DFT results

We ran PBEsol on HSE06 geometries on the Ni_{i} defect in m-HfO2 (charge -1, spin 1/2, about C1 symmetry, nucleus: Ni with 3 O at 1.94 to 2.14 Å and 5 Hf at 2.56 to 2.71 Å, part of the defect and with the most spin) (remark: not checked against measurements; this charge is never the stable one) and found that its CQ(⁶¹Ni) is 17.9 MHz.

When the Ni_{i} defect in hexagonal GaN (charge +2, spin 1, about C3v symmetry, nucleus: Ni with 6 N at 2.08 to 2.33 Å and 6 Ga at 2.29 to 2.63 Å, part of the defect and with the most spin) is calculated with PBEsol on HSE06 geometries (remark: not checked against measurements), the CQ(⁶¹Ni) is -3.63 MHz.